Simulation summary

DD-r2SCAN predicts that a H interstitial (H_i) in carbon [No. 227] (total magnetic moment 0 μB for q = +1 and 1 μB for q = 0) (remark: such values missed their lab check) has a Franck–Condon energy EFC in final charge state +1, from the ground-state geometry of initial charge state 0 of 0.21 eV, a Huang–Rhys factor on the q = +1 potential energy surface, starting from the q = 0 structure of 2.9, an effective phonon energy at charge +1, +1/0 configuration coordinate of 73 meV, a Franck–Condon energy EFC in final charge state 0, from the ground-state geometry of initial charge state +1 of 0.96 eV, a Huang–Rhys factor on the q = 0 potential energy surface, starting from the q = +1 structure of 8.2 and an effective phonon energy at charge 0, +1/0 configuration coordinate of 117 meV.

r2SCAN predicts that an O atom (bonded to 3 In and 2 Zn; to 1 In and 2 Zn without the defect; 3.71 Å from the defect) at interstitial H (charge +1; as a hydroxyl; nearest metals Ga at 2.4 Å, Zn at 2.5 Å, Zn at 2.6 Å, In at 2.9 Å and Zn at 2.9 Å) in a-InGaZnO4 obtained at a quenching rate of 270 K ps⁻¹ (remark: not checked against measurements; a learned potential made the glass; includes a lasting rearrangement of the glass; without the cell's charged background, about 0.2 eV higher per unit of positive charge; with the core hole its sign may differ) has an initial-state O 1s core-level binding energy shift relative to the O average in the defect-free film of 0.05 eV and a change in the atom's initial-state O 1s binding energy on introducing the defect of 0.21 eV.

RPBE predicts that S replacing Ni at the Σ3 (111)[1-10] symmetrical tilt grain boundary in C1 NiSi2 (0.88 nm² per solute atom) (remark: not checked against measurements; the solute relaxes over 1 Å off that site) has a solute binding energy at the most stable site relative to a substitutional site in bulk NiSi2, negative if bound of -2.18 eV.

r2SCAN+rVV10 predicts that a Si atom (in CH3Cl2Si; bonded to C and 2 Cl, and to O of the surface) of reacted SiMeCl3 (split into CH3Cl2Si (on Ir and O) and Cl (on Ir)) on Ir(111) with a quarter monolayer of O adsorbed at fcc hollows in a (2×2) pattern (surface coverage 0.98 nm⁻²) (remark: other products may be lower) has a bond length d(Si-C) of 1.84 Å, a shortest Si-Cl bond distance of 2.04 Å, a Si-Cl bond length (max) of 2.16 Å, a bond length between adsorbate Si and surface O of 1.58 Å and a height relative to the topmost heavy atom of the surface before adsorption of 2.0 Å.

PBEsol gives the band of the Si-O stretch of OH bonded to Si (mixed with the motion of the slab's own bonds; the lower in wavenumber of 2 such; one mode per cell) at the reacting site before the step O-H* + SiMe3Cl → O-SiMe2Cl* + CH4 on amorphous SiO2 surface carrying 4.1 × 10¹⁴ OH/cm² (1.5 nm² supercell) (remark: such values missed their lab check in r2SCAN+rVV10; one small patch, and a learned potential made the glass; less sure, as it couples to atoms that were held) a harmonic normal-mode frequency of 899 cm⁻¹.

transition-state theory on optB88-vdW//r2SCAN+rVV10 predicts that the reaction Hf(OtBu)4 → Hf(OtBu)3* + OtBu* (Hf(OtBu)4 = tetrakis(tert-butoxo)hafnium) at a full inhibitor layer of aniline (bound by aniline → C6H6N* + ½ H2; 5.4 per nm²), less one molecule per cell, on bare Cu(111) (1.48 nm² cell, gas at 10 Pa) (remark: not checked against measurements; a surface atom is drawn up, over an unknown barrier; from a constrained structure, not a true saddle; the final products' energy is unknown; the inhibitors move aside, over an unknown barrier; with estimated vibrations) has a log10 of net reaction events per site per second at 150 °C, disregarding competing reactions of -39.2, a log10 of net reaction events per site per second at 250 °C, disregarding competing reactions of -32.6 and a log10 of net reaction events per site per second at 350 °C, disregarding competing reactions of -28.0.

PBE0-D3(BJ) predicts that the gas-phase reaction BH2(OiPr) → BH(OiPr) + H has a B-H bond distance to the departing ligand in the reactant complex of 1.203 Å, a total WMBO to the leaving ligand of 0.97, a compliance-based force constant of the bond that breaks of 355 N/m, a net Bader charge on the leaving group in the reactant of -0.64 e and an electronic dissociation energy to unrelaxed fragments of 441 kJ/mol.

RPBE predicts that an adsorbed Pt 2-mer on O-modified Ru(0001) (2×2 adlayer, θ = 1/4, hcp threefold sites) (adsorption only, no surface reaction) (remark: the same calculation in r2SCAN+rVV10 missed its lab check; rests on an intact structure that is metastable against reacting with the surface) has an energy of the heaped or upright form less the flat-lying form of 1.72 eV.

HSE06 predicts that F replacing O (F_O) in monoclinic hafnium oxide (4e site, 3 Hf + 1 O neighbors, mean distance 2.19 Å) (remark: a charge may not be stable; this method missed its lab check) has a lowest stable defect charge state of -1 e.

transition-state theory on r2SCAN+rVV10 gives the reaction Ru(dmbd)(CO)3 → Ru(dmbd)(CO)2* + CO* (Ru(dmbd)(CO)3 = tricarbonyl(2,3-dimethylbutadiene)ruthenium) at a full inhibitor layer of butanal (bound by butanal → C4H7O* + ½ H2; 5.6 per nm²), less one molecule per cell, on bare TiN(100) (1.78 nm² cell, gas at 10 Pa) (remark: not checked against measurements; a higher saddle may lie on the way; a spectator ligand has slipped on or left its metal; a structure isn't fully relaxed; from a constrained structure, not a true saddle; its electronic state is in doubt; the product can fall back, so it assumes a further step that takes 1 s; with estimated vibrations) a log10 of net reaction events per site per second at 150 °C, disregarding competing reactions of -30.2, a log10 of net reaction events per site per second at 250 °C, disregarding competing reactions of -27.5 and a log10 of net reaction events per site per second at 350 °C, disregarding competing reactions of -25.7.

r2SCAN on r2SCAN+rVV10 geometries predicts that a surface Al atom (bonded to 3 O, and to N of the adsorbate; 0.3 Å above the adsorbate-free surface's top heavy atom; one of 3 alike) beside intact adsorbed Hf(NEtMe)4 on bare α-Al2O3(0001) (coverage 0.73 per nm²) has an Al Bader charge (ground state) of 2.46 e, an Al Bader charge (core-hole state, incl. hole charge) of 2.92 e and a range of initial-state Al 2p3/2 core-level shifts among like atoms (max − min) of 0.08 eV.

ωB97X-D3(BJ) predicts that the post-reaction complex of the ligand exchange AlF3 + AlH(CH3)2 → AlHF2 + Al(CH3)2F in the gas phase (singlet state) has a d(Al–F) for the bond formed by the reaction of 1.86 Å and a bond order (Mayer) of the Al–F bond formed on going from reactants to products of 0.52.

a collision-limit estimate on r2SCAN-D4//PBE0-D3(BJ) gives the gas-phase reaction SiPh(NMe2)3 → Si(NMe2)3 + Ph (remark: not checked against measurements) a log10 of the upper limit to the high-pressure-limit rate constant (s⁻¹) at 200 °C of -22.5, a log10 of the upper limit to the high-pressure-limit rate constant (s⁻¹) at 300 °C of -15.0 and a log10 of the upper limit to the high-pressure-limit rate constant (s⁻¹) at 400 °C of -9.7.

r2SCAN+rVV10 gives the reaction O-[C3H9Si]* + Hf(NMe2)4 → O-Hf(NMe2)3* + [C3H9Si]NMe2 (Hf(NMe2)4 = tetrakis(dimethylamido)hafnium) at a full inhibitor layer of (dimethylamino)trimethylsilane (bound by SiMe3(NMe2) + H* → SiC3H9* + C2H7N; 3.4 per nm²), less one molecule per cell, on amorphous TiO2 with 4.1 OH per nm² (1.46 nm² cell) (remark: an unconfirmed saddle; one patch of a glass that a learned potential made) a Bader partial charge on the reacting O atom in the transition-state structure of -1.44 e, a Bader partial charge on the reacting Si atom in the transition-state structure of 2.94 e, a Bader partial charge on the reacting Hf atom in the transition-state structure of 2.44 e and a Bader partial charge on the reacting N atom in the transition-state structure of -1.25 e.

scalar-relativistic r2SCAN gives a free pair of neutral arsenic and krypton atoms (lowest potential curve found, separated-atom asymptote set to zero) (remark: not checked against measurements) a pair potential V(r) at r = 2.2 Å of 2.390 eV, a pair potential V(r) at r = 2.4 Å of 1.811 eV, a pair potential V(r) at r = 2.6 Å of 1.013 eV, a pair potential V(r) at r = 2.8 Å of 0.553 eV, a pair potential V(r) at r = 3 Å of 0.294 eV and a pair potential V(r) at r = 3.25 Å of 0.125 eV.

HSE06 gives O on As's site next to a vacancy of Ga in zinc-blende GaAs [F-43m] (charge 0, spin 1, about Cs symmetry, nucleus: As with 3 Ga at 2.44 to 2.46 Å, with the most spin, mean of 2 alike) (remark: the isotropic part lacks core polarization; in a test radical the isotropic part was over 25% off the all-electron value) a ⁷⁵As hyperfine principal component A1 (ordered by increasing magnitude) of 142 MHz, an arsenic-75 hyperfine tensor eigenvalue with the middle absolute value of 145 MHz and a ⁷⁵As A-tensor principal value A3 (ordered by increasing magnitude) of 345 MHz.